Calculated properties

| crystal | symmetry | system | measured | theory | remark | result |
|---|---|---|---|---|---|---|
| Cd3BN3 | P4/mmm | on the lattice of Mn3BN3 | - | DFT (PBEsol) | - | calculated Eg 0.00 eV |
| trigonal ordered GaTe₀.₅Se₀.₅ | P-3m1, No. 164 | P-3m1 ordering, 10% unlike pairs | - | vdW-DF-C09 | doubtful: it includes the strain energy of another functional's geometry | total energy with respect to the P-6m2 configuration with 30% unlike-atom pairs -0.019 meV atom⁻¹ |
| hexagonal TaMo₂NbS₈ | P-6m2, No. 187 | - | - | GFN1-xTB (tight binding) | doubtful: it relaxed to a cell whose proportions differ from the given one's by over 8% | near-Fermi-level density of states (DOS, window half-width ≈ 0.4 eV) 0.439 states/eV per atom |
| monoclinic ZrCaO₃ | Cm, No. 8 | (010) plane strained biaxially by -2.4%, remaining dimensions unchanged | - | r2SCAN meta-GGA | doubtful | hole effective mass (harmonic mean over directions) 2.880 m_0; strain-induced change in total energy 15.47 meV atom⁻¹ |
| cubic Ag | Fm-3m, No. 225 | - | bulk modulus = 101 GPa (fcc, 298 K) | GFN1-xTB (tight binding) | - | incompressibility 112 GPa |
| LiNbS2 | P-6m2 | -1% biaxial strain in the (0001) plane | - | DFT (PBE) | - | near-Fermi-level density of states (DOS, window half-width ≈ 0.4 eV) 0.328 states/eV per atom; strain-induced change in total energy 1.855 meV atom⁻¹; mean in-plane stress σ∥ (positive = tensile) -1.797 GPa |
| trigonal GaIn₂AsSb₂ | P3m1, No. 156 | at 1.5 gigapascals | - | PET-OMat-S+D3(BJ) (machine-learned potential) | - | V/N 29.9 Å3/atom |
| tetragonal HfZr₂O₆ | I4/mmm, No. 139 | - | - | r2SCAN meta-GGA | - | V/N 10.9 Å3/atom |
| rhombohedral Pt₃PdCo₃ | R3, No. 146 | - | - | EAM (force field) | - | VRH shear modulus G 66.55 GPa; Young's modulus (Voigt–Reuss–Hill average) 183.1 GPa; C11 356.2 GPa; C12 201.6 GPa; C13 181.5 GPa; C33 370.8 GPa |
| tetragonal Sc₂YAlO₆ | P4/mmm, No. 123 | - | - | DFT (PBEsol) | - | formation enthalpy -2.48 eV atom⁻¹ |
| tetragonal MnNi | P4/mmm, No. 123 | uniaxial [001] strain of -1.5% | - | DFT (PBEsol) | doubtful | near-Fermi-level density of states (DOS, window half-width ≈ 0.4 eV) 0.930 states/eV per atom |
| rhombohedral ordered CoGe₀.₂₅Si₀.₇₅ | R3, No. 146 | - | - | revPBE | - | V/N 11.5 Å3/atom |